Computed values

gaseous SnBr, name: tin monobromide by ωB97M-V//ωB97X-D3(BJ) (remark: not checked against measurements) -> VIE 7.17 eV, adiabatic ionization energy (AIE) 7.10 eV, vertical first electron affinity 1.22 eV, adiabatic electron affinity 1.37 eV, vertical photodetachment energy of the anion 1.46 eV
gaseous As(iPr)Cl2, name: dichloro(isopropyl)arsine by PBE0-D3(BJ)//ωB97X-D3(BJ) -> VIE 9.32 eV
gaseous CuCl(CNMe), name: chloro(methyl isocyanide)copper by CCSD(T)//ωB97X-D3(BJ) (remark: not checked against measurements) -> VIE 9.32 eV, adiabatic ionization energy (AIE) 9.35 eV, adiabatic electron affinity 0.45 eV, vertical photodetachment energy of the anion 1.19 eV
gaseous Ni(CO)3(OH2), name: aquatricarbonylnickel by PBE0-D3(BJ)//ωB97X-D3(BJ) (remark: not checked against measurements; the double hybrid and the other functionals disagree) -> VIE 7.72 eV, adiabatic ionization energy (AIE) 7.06 eV
gaseous AuBr3, name: gold tribromide by CCSD(T)//ωB97X-D3(BJ) (remark: not checked against measurements) -> VIE 9.96 eV, AIE (cation rearranges) 9.11 eV, vertical first electron affinity 4.05 eV, adiabatic electron affinity 4.38 eV, vertical photodetachment energy of the anion 4.58 eV
gaseous CrO2(OH), name: hydroxodioxochromium by ωB97M-V//ωB97X-D3(BJ) (remark: not checked against measurements; unsure, as CCSD(T) disagrees; the double hybrid and the other functionals disagree) -> VIE 10.79 eV, adiabatic ionization energy (AIE) 10.44 eV
gaseous HfCp, name: (cyclopentadienyl)hafnium by B2GP-PLYP-D3(BJ)//ωB97X-D3(BJ) (remark: not checked against measurements; spin-contaminated) -> VIE 5.98 eV, vertical first electron affinity 0.18 eV
gaseous SiHF2Br, name: bromodifluorosilane by ωB97M-V//ωB97X-D3(BJ) -> VIE 11.63 eV, adiabatic ionization energy (AIE) 11.09 eV
gaseous n-Si4H10, name: tetrasilane by ωB97M-V//ωB97X-D3(BJ) -> VIE 9.74 eV, adiabatic ionization energy (AIE) 8.75 eV, adiabatic electron affinity 0.12 eV
gaseous SiH2(OH2), name: aquadihydridosilicon by r2SCAN-D4//ωB97X-D3(BJ) (remark: not checked against measurements) -> VIE 7.89 eV, adiabatic ionization energy (AIE) 7.15 eV, AEA (anion consists of loosely bound fragments) 1.16 eV, VDE of the anionic complex of weakly interacting fragments 1.83 eV
gaseous SiF2(OSiH3), name: difluoro(siloxo)silicon by PBE0-D3(BJ)//ωB97X-D3(BJ) (remark: not checked against measurements) -> VIE 9.65 eV, adiabatic ionization energy (AIE) 7.97 eV, vertical first electron affinity 1.26 eV, adiabatic electron affinity 2.12 eV, vertical photodetachment energy of the anion 3.14 eV
gaseous Sn(acac)2, name: bis(acetylacetonato)tin by B2GP-PLYP-D3(BJ)//ωB97X-D3(BJ) (remark: not checked against measurements) -> VIE 8.48 eV, adiabatic ionization energy (AIE) 7.53 eV, adiabatic electron affinity 0.27 eV, vertical photodetachment energy of the anion 0.85 eV
gaseous AsOCl2, name: dichlorooxoarsenic by PBE0-D3(BJ)//ωB97X-D3(BJ) (remark: not checked against measurements) -> VIE 10.65 eV, adiabatic ionization energy (AIE) 9.66 eV, vertical first electron affinity 3.50 eV, adiabatic electron affinity 4.09 eV, vertical photodetachment energy of the anion 4.47 eV
gaseous MoO2ClBr, name: bromochlorodioxomolybdenum by PBE0-D3(BJ)//ωB97X-D3(BJ) (remark: not checked against measurements) -> VIE 11.36 eV, adiabatic ionization energy (AIE) 11.16 eV, vertical first electron affinity 2.03 eV, adiabatic electron affinity 2.64 eV, vertical photodetachment energy of the anion 3.11 eV
gaseous CaBr2, name: calcium dibromide by r2SCAN-D4//ωB97X-D3(BJ) (remark: not checked against measurements) -> VIE 9.39 eV, adiabatic ionization energy (AIE) 8.94 eV, vertical first electron affinity 0.98 eV, adiabatic electron affinity 1.18 eV, vertical photodetachment energy of the anion 1.38 eV
gaseous Rh(dmae)2, name: bis(2-dimethylaminoethoxo)rhodium by r2SCAN-D4//ωB97X-D3(BJ) (remark: not checked against measurements) -> VIE 6.23 eV, adiabatic ionization energy (AIE) 6.13 eV, adiabatic electron affinity 0.24 eV, vertical photodetachment energy of the anion 0.49 eV